HSE06 predicts that Pt<sub>3</sub>PdHf<sub>4</sub>Ge<sub>4</sub> (#215) has a formation energy from the elements of -1.1 eV/atom. r2SCAN+SOC gives ZrAuIn (P-6m2) (remark: doubtful: the cell's symmetry or starting geometry may have kept it from a lower structure) a formation energy from the elements of -0.5 eV/atom. rVV10 predicts that AuPtZn<sub>2</sub>Ba (#107) has a formation energy from the elements of -0.6 eV/atom. PET-MAD-S 1.6 (machine-learned potential) gives Mg2STe (R3m) a formation energy from the elements of -1.3 eV/atom. PBEsol gives ScCN<sub>2</sub>F (#63) a formation energy from the elements of -1.6 eV/atom. r2SCAN predicts that NiRh<sub>2</sub>Ta (#123) has a formation energy from the elements of -0.5 eV/atom. LAK gives PbSnGe<sub>2</sub>Si<sub>8</sub> (#1) (remark: doubtful: it includes the strain energy of another functional's geometry) a formation energy from the elements of 0.2 eV/atom. AM05 predicts that TiSrBaTe<sub>2</sub>Se<sub>2</sub> (#4) (remark: doubtful: it includes the strain energy of another functional's geometry) has a formation energy from the elements of -1.4 eV/atom.